Computed values

According to HSE06 on r²SCAN geometries, a Ga atom (bonded to 4 O; 3.52 Å from the defect) at an O vacancy (charge +2; the missing O was bonded to 3 Ga; nearest metals Ga at 2.6 Å, Ga at 2.8 Å, Ga at 2.8 Å, Ga at 3.0 Å and Ga at 3.2 Å) in amorphous form of Ga$_{2}$O$_{3}$ (remark: such values missed their lab check; a learned potential made the glass; the sign means little, as η is near 1) has a gallium-71 quadrupolar coupling C_Q of 6.4 MHz.
At the scalar-relativistic CCSD(T) level, an isolated pair of neutral Rh and Ba atoms (lowest electronic state found, head-on collision, by centre-of-mass energy) (remark: not checked against measurements) shows an internuclear separation at closest approach for E = 3 eV of 1.753 angstrom, an internuclear separation at closest approach for E = 10 eV of 1.625 angstrom, an internuclear separation at closest approach for E = 30 eV of 1.445 angstrom, an internuclear separation at closest approach for E = 100 eV of 1.207 angstrom and an internuclear separation at closest approach for E = 300 eV of 0.978 angstrom.
According to DD-PBE0 on HSE06 geometries, the point defect $\mathrm{Mg_{C}}$ in C [Fd-3m] (charge 0, spin 1, about C3v symmetry, nucleus: C with 3 C at 1.49 Å and 1 Mg at 1.83 Å, 3.02 Å from the atom with the most spin) has a ¹³C Fermi contact term a of -3.01 MHz, an axial component b of the carbon-13 hyperfine tensor (A∥ = a + 2b) of 0.02 MHz and a spin density integrated over the atom's Voronoi cell of 0.000 electrons.
At the r²SCAN on r²SCAN+rVV10 geometries level, a surface Zn atom (bonded to 3 O, and to N of the adsorbate; level with the adsorbate-free surface's top heavy atom; Zn-O 1.91 to 2.01 Å, Zn-adsorbate N 2.04 Å) beside the adsorbed product of the step Hf(NMe2)4 → Hf(NMe2)3* + NMe2* on bare w-ZnO(10-10) (surface concentration Γ = 0.75 nm⁻²) (remark: the product may have lower forms) shows a Zn Bader charge (ground state) of 1.25 e and a Bader charge of Zn with the core hole (hole charge included) of 1.82 e.
At the LDA level, Y,Ge-codoped polar orthorhombic (Pca2_1) Hf$_{0.5}$Zr$_{0.5}$O$_{2}$ with Y on 6.25% and Ge on 3.12% of the cation sites and compensating vacancies on 1.56% of the O sites (zero pressure, one Zr$_{15}$Hf$_{14}$Y$_{2}$GeO$_{63}$ SQS) (remark: not checked against measurements) shows a lattice constant a of 5.192 angstrom, a b lattice parameter of 5.014 angstrom and a c-axis length of 5.038 angstrom.
At the optB88-vdW//rev-vdW-DF2 level, splitting of chemisorbed AlClI into adsorbed AlI and a chlorine adatom on Al-terminated Al$_{3}$Ta(110) (remark: this method puts whole depositions too far uphill; the surface itself rearranges) shows a reaction energy with each species adsorbed separately of 0.43 eV.
At the r²SCAN+rVV10 level, the band of the rock of SiH3 bonded to Si (mixed with the rock of SiH2 bonded to two Si; 2 modes per cell) at the reacting site before the step Si2H5* → SiH* + SiH4(g) (at two bonded surface atoms (Si-Si2H5 and Si-H)) on (110)-oriented silicon with hydrogen surface termination outside the reaction site (cell area 1.3 nm²) (remark: not checked against measurements; this method's intensities are noisy on Si and Ge, and weak ones by twofold or more) shows a surface-normal component of the infrared intensity per cell of 17 km/mol.
At the HSE06 level, tetragonal (P42/nmc) Hf0.5Zr0.5O2 with Sr on 3.12% of the cation sites and compensating vacancies on 1.56% of the O sites (stress-free, one quasi-random Zr16Hf15SrO63 cell) (remark: the same calculation in r2SCAN+rVV10 missed its lab check; the tetragonal cell is distorted, and is tetragonal only on average; functionals disagree widely) shows a mean strain-clamped static permittivity, electronic plus ionic of 31.5, a minimum principal static dielectric constant (clamped, constant strain) of 21.3, an intermediate principal low-frequency dielectric constant at constant strain, ionic plus electronic of 34.9 and a maximum principal value of the clamped static dielectric tensor (constant strain) of 38.4.
According to ωB97X-D3(BJ), gaseous Ge(hmds)⁺ (singlet, cation of: (bis(trimethylsilyl)amido)germanium) has a R_Ge–N of 1.742 angstrom.
At the r²SCAN+rVV10 level, tBuOH adsorbed on a free monolayer of MoS2 (coverage 0.72 per nm², intact) shows a Bader charge on the adsorbate (net, positive for electron loss) of 0.00 e and an adsorption-induced change in vacuum level, ΔE$_{vac}$ of -0.35 eV.
According to r²SCAN+rVV10, a C atom (in C3H8ClOSi; bonded to 2 H and 2 C) of the adsorbed product of the step O-Si(nPr)Cl2* + H2O → O-Si(nPr)Cl(OH)* + HCl (earlier: Si(nPr)Cl3 binds at O-H and loses Cl as HCl) on α-cristobalite SiO$_{2}$(101) with 4.9 Q³ silanols/nm² (surface concentration Γ = 0.61 nm⁻²) (remark: the product may have lower forms) has a r(C-H) of 1.09 angstrom, a shortest C–C bond of 1.52 angstrom, a maximum bond distance r$_{max}$(C–C) of 1.54 angstrom and a height z (z = 0 at the top heavy atom of the adsorbate-free surface) of 1.7 angstrom.
At the PBEsol (partly with r²SCAN force constants) + T-matrix and Boltzmann transport level, Sn-site Er in rutile tin(IV) oxide [P42/mnm, tetragonal] (net charge -1 per defect, number density 1 x 10^20/cm^3, scattering by free charge carriers excluded) (remark: the same calculation in r2SCAN missed its lab check on dopants that give free carriers; the defect's scattering is probably a little low) shows a mode-averaged phonon-defect scattering rate at 1.5 THz with only the interatomic force constants (IFCs) perturbed of 0.74 ns⁻¹, a mode-averaged phonon-defect scattering rate at 2 THz with only the interatomic force constants (IFCs) perturbed of 34 ns⁻¹, a mode-averaged phonon-defect scattering rate at 3 THz with only the interatomic force constants (IFCs) perturbed of 34 ns⁻¹, a mode-averaged phonon-defect scattering rate at 4 THz with only the interatomic force constants (IFCs) perturbed of 25 ns⁻¹, a mode-averaged phonon-defect scattering rate at 6 THz with only the interatomic force constants (IFCs) perturbed of 58 ns⁻¹ and a mode-averaged phonon-defect scattering rate at 8 THz with only the interatomic force constants (IFCs) perturbed of 31 ns⁻¹.